First-principles data

one F atom replacing one O atom in a-InGaZnO4 at a reduced density of 4.75 g/cm³, defect charge +1, fluoride anion with one Ga–F bond of 1.92 Å and two In–F bonds of 2.21 and 2.45 Å by DFT-r2SCAN (remark: a learned potential made the glass) -> largest harmonic vibrational wavenumber with only the defect atoms free to move 434 1/cm, Bader charge on that F atom -0.79 e